First-principles data

1. hydroxylated monoclinic HfO2(-111), with 2.3 terminal OH and 2.3 bridging OH per nm², surface Hf atom (bonded to 6 O, and to O of the adsorbate; 1.8 Å below the adsorbate-free surface's top heavy atom) beside the adsorbed product of the step O-SiH2(NHtBu)* + H2O → O-SiH2(OH)* + tBuNH2 (earlier: SiH2(NHtBu)2 binds at O-H and loses NHtBu as tBuNH2), coverage 0.76 per nm²: r2SCAN ΔSCF on r2SCAN+rVV10 geometries (remark: its lab check passed, but had no case like this; its calibration, in a metal, may not carry over; the product may have lower forms; less sure for a transition metal in a compound) Hf 4f7/2 binding energy (referenced to the vacuum level of the adsorbate-free surface, calibrated to one measured line) 21.49 eV
2. adsorbate-free Pt(111), Hf atom (in C6H18HfN3; bonded to 3 N, and to 3 Pt of the surface) of the adsorbed product of the step Hf(NMe2)4 → Hf(NMe2)3* + NMe2*, coverage 0.94 per nm²: PBEsol ΔSCF on r2SCAN+rVV10 geometries (remark: its lab check passed, but had no case like this; the program warned about the relaxation's electronic state; its calibration, in a metal, may not carry over; the product may have lower forms; less sure for a transition metal in a compound) Hf 4f7/2 core-level binding energy relative to EF (calibrated against one experimental peak) 14.78 eV
3. hydroxylated monoclinic ZrO2(-111) surface (4.5 bridging OH/nm²), Hf atom (bonded to 4 F, and to 2 O of the surface) of intact adsorbed HfF4, coverage 0.75 per nm²: r2SCAN ΔSCF on r2SCAN+rVV10 geometries (remark: its lab check passed, but had no case like this; its calibration, in a metal, may not carry over; a bond of the surface opens; less sure for a transition metal in a compound) Hf 4f7/2 binding energy (referenced to the vacuum level of the adsorbate-free surface, calibrated to one measured line) 22.10 eV
4. clean In0.5Ga0.5As(110), Hf atom (bonded to 4 Cl, and to As of the surface) of intact adsorbed HfCl4, coverage 0.69 per nm²: r2SCAN ΔSCF on r2SCAN+rVV10 geometries (remark: its lab check passed, but had no case like this; the alloy is an ordered stand-in; its calibration, in a metal, may not carry over; less sure, as electrons probably drifted into a level that the hole pulls down; less sure for a transition metal in a compound) Hf 4f7/2 binding energy (referenced to the vacuum level of the adsorbate-free surface, calibrated to one measured line) 21.89 eV